transition-state theory on r2SCAN+rVV10 run on amorphous SiO₂ with 4.1 OH/nm², reaction O-H* + RuO4 → O-RuO3(OH)* at a full inhibitor layer of butylphosphonic acid (bound by BuPO3H2 + OH* → PC4H10O3* + H2O; 3.4 per nm²), 1.45 nm² surface unit cell, gas-phase pressure of 10 Pa (remark: not checked against measurements; one patch of a glass that a learned potential made; the product can fall back, so it assumes a further step that takes 1 s; the slab has a lower form; with estimated vibrations) finished: log10(net TOF / s⁻¹) at 150 °C, without competing reactions = -29.2, log10(net TOF / s⁻¹) at 250 °C, without competing reactions = -25.9, log10(net TOF / s⁻¹) at 350 °C, without competing reactions = -23.7